LaSc2Cu2Ga2 (space group R-3m, #166) | r2SCAN | optical reflectivity R at 450 nm: 46 % | optical reflectivity R at 550 nm: 50 % | optical reflectivity R at 633 nm: 51 % | optical reflectivity R at 650 nm: 51 %
black phosphorus (P) | r2SCAN+rVV10 | optical reflectivity R at 450 nm: 38 % | optical reflectivity R at 550 nm: 35 % | optical reflectivity R at 633 nm: 36 % | optical reflectivity R at 650 nm: 36 %